First-principles data

Formula, Space group, Method, Remark, "E_mix (ref. Sc2IrNi3 and Sc2IrPt3, both R-3m) [meV per atom]"
Sc2IrNi2Pt, C2/m, LDA, doubtful: the cell and its end members may not have kept one structure, -51.19